Computed values

When the (11$\bar{2}$0) surface plane of Zr$_2$N$_2$Te (space group No. 194) (7.3 Å thin film) is calculated with DFT-LDA, the conduction band minimum below the vacuum level is 4.59 eV.
When the (11$\bar{2}$0) surface plane of Mg$_2$SeTe (space group No. 156) (11.0 Å thin film) is calculated with r2SCAN meta-GGA, the conduction band minimum below the vacuum level is 3.04 eV.
When the (11$\bar{2}$0) surface plane of CdHg$_2$ZnS$_4$ (space group No. 156) (4.0 Å thin film) is calculated with HSEsol, the conduction band minimum below the vacuum level is 3.65 eV.
We ran DFT-LDA on the (100) surface plane of BeCdSe$_2$ (space group No. 31) (11.7 Å thin film) and found that its conduction band minimum below the vacuum level is 4.17 eV.